[HSEsol] Sc3GaO [P63/mmc], (10-10) surface, 15.8 Å film: theoretical Eg = 0.00 eV
[DD-RSH-CAM] O2PdRb2 [Cmc2_1], Cs(Rb) defect (4-fold site), 1-in-12 replacement: theoretical maximum gap around the Fermi energy = 4.907 eV, theoretical gap between the highest occupied and lowest unoccupied levels = 4.907 eV
[r²SCAN+SOC] K2NaIrH6 [Fm-3m], (110) surface, 11.3 Å film: ionization potential = 3.92 eV
[MS1] AlScTiZr [P4/nmm]: theoretical Eg = 0.00 eV
[HSE] Ca6Mg2O [Fm-3m]: theoretical Eg = 0.00 eV
[r²SCAN] GeInMg2Sr [I4mm], Pb(Mg) defect, 1-in-10 replacement: density of states N(E) averaged over approximately EF ± 0.4 eV = 0.328 states/eV per atom
[GGA-PBEsol] F6GaNb [P312], Mo(Nb) defect, 1-in-6 replacement: theoretical maximum gap around the Fermi energy = 1.903 eV, theoretical gap between the highest occupied and lowest unoccupied levels = 0.000 eV
[SevenNet-l3i5 (machine-learned potential)] ordered W0.6Mo0.4 [Fmmm]: enthalpy of formation = -0.03 eV/atom
[HISS] triiron aluminide [I4/mmm], (100) surface plane, slab thickness = 6.0 Å (remark: doubtful: the run may have ended in a false, metastable or unconverged electronic or spin state): work function Φ = 4.57 eV
[WC] FeSSe [P2_1/c], Cl(S) defect, 1-in-8 replacement: theoretical maximum gap around the Fermi energy = 0.268 eV, theoretical gap between the highest occupied and lowest unoccupied levels = 0.000 eV
[GGA-PBEsol] MgO [P63mc], (11-20) surface, 8.1 Å film: electron affinity (EA) = 2.66 eV [observed: MgO (Fm-3m): electron affinity 1 eV]
[r²SCAN] ordered Na0.75Li0.25CaTlSn [P-43m]: enthalpy of formation = -0.44 eV/atom